Calculated properties

At the HSE06 level, the (110) surface plane of cubic Co<sub>3</sub>Al [Fm-3m, cubic] (5.9 Å thick film) (remark: doubtful: the cells may be in different spin or electronic states, so their differences needn't come from the stated change) shows a density of states within about 0.2 eV of the Fermi level of 0.269 states/eV per atom, a spin polarisation near the Fermi level of 19.03 % and a largest spin moment on one atom of 2.227 μB. At the HSEsol level, the (100) surface of Pt8Al [I4/mmm] (8.3 Å film) shows a density of states within about 0.2 eV of the Fermi level of 0.720 states/eV per atom. According to PBEsol, the (10-10) surface plane of rhombohedral MgY<sub>3</sub>N [R-3c, rhombohedral] (5.9 Å thick film) has a density of states within about 0.2 eV of the Fermi level of 1.036 states/eV per atom. According to PBEsol, a film, in (110) orientation, of Sc<sub>2</sub>Au<sub>3</sub>Ag (approximately 12 Å thick, with Zn on the outermost Ag sites) has a density of states within about 0.2 eV of the Fermi level of 0.494 states/eV per atom. According to HSE12s, the (101) surface plane of tetragonal Rh<sub>5</sub>Zn [P4/mmm, tetragonal] (10.5 Å thick film) has a density of states within about 0.2 eV of the Fermi level of 0.771 states/eV per atom. At the HSE06 level, Ti3Nb2 [I4/mmm] shows a density of states within about 0.2 eV of the Fermi level of 1.194 states/eV per atom. According to LDA, the (100) surface plane of monoclinic AgSbSe<sub>3</sub> [C2/m, monoclinic] (6.8 Å thick film) has a density of states within about 0.2 eV of the Fermi level of 0.394 states/eV per atom. At the SOGGA level, a (100) film of ScFeSi (about 10 Å thick (on the ordered crystal's own axes), with Ni for the outermost Fe) shows a density of states within about 0.2 eV of the Fermi level of 0.592 states/eV per atom, a spin polarisation near the Fermi level of -6.85 % and a largest spin moment on one atom of 0.500 μB. At the r²SCAN+rVV10 level, the (100) surface of CoNi2Zn [I4/mmm] (3.5 Å film) shows a density of states within about 0.2 eV of the Fermi level of 1.061 states/eV per atom, a spin polarisation near the Fermi level of -67.44 % and a largest spin moment on one atom of 2.024 μB. According to r2SCAN, trigonal La<sub>6</sub>RhCo<sub>2</sub> [P-31m, trigonal] has a density of states within about 0.2 eV of the Fermi level of 0.873 states/eV per atom. According to r2SCAN, the (001) surface plane of orthorhombic BaCuGa<sub>2</sub> [Cmcm, orthorhombic] (7.1 Å thick film) has a density of states within about 0.2 eV of the Fermi level of 0.769 states/eV per atom. According to LDA, the (001) surface plane of MnP-type nickel monosilicide [Pnma, orthorhombic] (11.0 Å thick film) has a density of states within about 0.2 eV of the Fermi level of 0.375 states/eV per atom.